Simulation summary

HSE06+D3, of the electrons alone, at long wavelengths run on CuHgTeI in Pmma finished: optical refractive index = 2.647, optical birefringence = 0.324
DFT-HSE06 run on CuTa3O8 in P-62m finished: calculated electronic band gap = 2.49 eV
DFT-r2SCAN run on LiCaAg2SnBi in P-4m2 finished: magnetic moment = 0.00 μB/atom
r2SCAN+rVV10 run on CdZn3Sb2Te3 in P2221 finished: theoretical density = 5.55 g/cc, formation energy with respect to competing phases = 52 meV atom⁻¹, atomisation energy per atom = 2.49 eV per atom